Computed values

DFT-r2SCAN predicts that an O atom (bonded to 1 In, 1 Ga and 1 Zn; 3.83 Å from the defect) at interstitial H (charge +1; as a hydroxyl; nearest metals Zn at 2.5 Å, Zn at 2.6 Å, In at 2.7 Å, Zn at 2.9 Å and Zn at 3.0 Å) in InGaZnO4 (amorphous, quench rate = 3 K/ps) (remark: not checked against measurements; a learned potential made the glass; without the cell's charged background, about 0.2 eV higher per unit of positive charge; with the core hole its sign may differ) has an O 1s binding energy shift in the initial-state approximation, relative to the O mean in the pristine film of -0.38 eV and an initial-state ΔBE(O 1s) vs. the same atom without the defect of 0.05 eV.